Q: What does HSE give for Zn at a substitutional site paired with an interstitial Cu atom in diamond cubic silicon (charge +1, spin 1, about C3v symmetry, nucleus: Si with 4 Si at 2.35 Å, 3.83 Å from the atom with the most spin, mean of 3 alike) (remark: the ground state is unsure; probably depends on the cell's size; the isotropic part lacks core polarization)?
A: The principal ²⁹Si hyperfine value (smallest in size) is -2.33 MHz, the principal ²⁹Si hyperfine value (middle in size) is -2.45 MHz and the principal ²⁹Si hyperfine value (largest in size) is -9.93 MHz.